With r²SCAN+U+rVV10, we obtain for Cu6Mn9O20 (Cm) a ρ_calc of 5.45 g cm⁻³, a decomposition energy (negative if stable) of 28 meV atom⁻¹ and an electronic density of states at the Fermi level N(E_F) of 0.15 per eV per atom.
Calculations on K2Se3Sn (P21/c) with r²SCAN+rVV10 yield a computed band-gap energy of 2.00 eV.